Computed values

* B2 HfCo (space group Pm-3m): DFT-LDA lattice constant a 3.076 Å [expt.: a = 3.164 Å (CsCl type)]
* type-IX clathrate Ba$_6$Ge$_{25}$: RPBE volume 27.2 Å³ per atom